Simulation summary

At the PBE level, grattarolaite (Fe$_3$PO$_7$) (under biaxial strain of -1.2% in the (0001) plane) (remark: not the ground state) shows a strain component in the direction normal to (0001) of 1.146 %.

At the PBEsol level, RhCo in P3m1 (under biaxial strain of -2.4% in the (0001) plane) shows a strain component in the direction normal to (0001) of 1.532 %.

According to rev-vdW-DF2, GeBi4Te7 in P-3m1 (+3% biaxial strain in the (0001) plane) has a strain component in the direction normal to (0001) of -3.275 %.

At the PBEsol level, In2GaAlO6 in P-6m2 (+3.6% biaxial strain in the (0001) plane) shows a strain component in the direction normal to (0001) of -3.406 %.

At the PBEsol level, beta-Si$_3$N$_4$ (under biaxial strain of +1.6% in the (0001) plane) shows a strain component in the direction normal to (0001) of -0.617 %.

At the PBE+D3(BJ) level, ZrTiBr$_3$Cl$_3$ in P31m (under biaxial strain of +1% in the (0001) plane) shows a strain component in the direction normal to (0001) of -0.116 %.

According to PBEsol, SnSi$_3$O$_8$ in P3 (under biaxial strain of -3% in the (0001) plane) has a strain component in the direction normal to (0001) of 0.934 %.

At the PBE level, V2TaMoP4 in P-6m2 (-3% (0001) biaxial strain) shows a strain component in the direction normal to (0001) of 2.276 %.